First-principles data

According to r2SCAN+rVV10, the band of the rock of CH3 bonded to N (the 3rd highest in wavenumber of 3 such; 2 modes per cell) at the reacting site after the step O-H* + Mo(NtBu)2(NMe2)2 → O-Mo(NtBu)2(NMe2)* + HNMe2 on hydroxylated (101) face of α-cristobalite SiO2 with 4.9 OH nm⁻² present as single silanols (1.6 nm² cell) (remark: not checked against measurements; the product may have lower forms) has an infrared intensity I⊥ (per cell, field perpendicular to the surface plane) of 88 km/mol. According to GGA-PBEsol, the band of the umbrella of SnH3 bonded to Si (one mode per cell) at the reacting site after the step SnH4(g) → SnH3* + H* (at an adatom and the nearest rest atom (bare Si and bare Si)) on clean Si(111)-2×2 with adatoms (1.5 nm² cell) (remark: not checked against measurements; the product may have lower forms; rough, from few k-points) has an in-plane infrared intensity Ix + Iy per cell of 0.4 km/mol.